Calculated properties

A neutral Pd-on-Pt antisite in Ni2PdPt [Pmmm] (32-atom supercell, referenced to the pure elements) was studied in GGA-PBE, where its formation enthalpy equals 0.27 eV.
A neutral Li interstitial in CdZn5S6 [P3m1] (36-atom cell, from the pure elements) was studied in GGA-PBE, where its formation enthalpy equals 0.59 eV.
Within r2SCAN+D4, a neutral Ga-site vacancy (site 4 of 5) in As2Ga5InSb4 [P3m1] (36-atom supercell, referenced to the pure elements) (remark: doubtful: it includes the strain energy of another functional's geometry) is found to have a formation enthalpy of 2.54 eV.
Within PET-OMat-S (machine-learned potential), a neutral Sr-site vacancy in cubic strontium titanate (40-atom supercell, referenced to the pure elements) is found to have a formation enthalpy of 8.01 eV.
Within PET-OMat-S+D3(BJ) (machine-learned potential), a neutral H interstitial defect in AlAs3Ga2In3P3 [P31m] (36-atom supercell, referenced to the pure elements) is found to have a formation enthalpy of 1.00 eV.
Within GGA-PBE, a neutral Mg-site vacancy (site 1 of 6) in As3Mg6Sb [Cm] (30-atom supercell, referenced to the pure elements) is found to have a formation enthalpy of 1.96 eV.
A neutral Si-site vacancy (next to 2 Cd, 5 Os and 5 Si) in Cd3Os4Si3 [C2/m] (30-atom supercell, referenced to the pure elements) was studied in GGA-PBEsol, where its formation enthalpy equals 2.65 eV.
Within GGA-PBE, a neutral Li-site vacancy (site 2 of 3) in Li6S8SiW [P-42m] (32-atom supercell, referenced to the pure elements) is found to have a formation enthalpy of 2.70 eV.
A neutral Ti-site vacancy in IrO4Ti [Cmmm] (24-atom supercell, referenced to the pure elements) was studied in SevenNet-0 (machine-learned potential), where its formation enthalpy equals 9.13 eV.
Within PBE+D3(BJ), a neutral Li-on-S antisite (site 3 of 3) in LiTi3S6 [P-3m1] (40-atom cell, from the pure elements) is found to have a formation enthalpy of 3.81 eV.
Within LDA, a neutral O interstitial in Cu [Fm-3m] (27-atom cell, from the pure elements) (remark: doubtful) is found to have a formation enthalpy of -0.10 eV.
A neutral F interstitial defect in MoO4W [P-6m2] (24-atom supercell, referenced to the pure elements) was studied in rev-vdW-DF2 (remark: doubtful: it includes the strain energy of another functional's geometry), where its formation enthalpy equals 1.30 eV.